compound & space group & system & functional & remark & normal Hall coefficient at 295 K (low field along a, negative for n-type conduction) [×10⁻¹⁰ m³/C] & ordinary weak-field Hall coefficient at 295 K with the field along the c axis (negative for electron-like carriers) [×10⁻¹⁰ m³/C] & direction-averaged initial slope dρ_H/dB of the ordinary Hall resistivity at 295 K (negative if electron-like) [×10⁻¹⁰ m³/C] \\
\hline
YMg2Cu9 & P63/mmc & DFT-r2SCAN optimised crystal structure & PBEsol + Boltzmann transport with a constant relaxation time & the same calculation in r2SCAN missed its lab check on Hall coefficients for a constant mean free path; so anisotropic that a polycrystal's value can lie far from the mean & 3.15 & -0.501 & 1.93 \\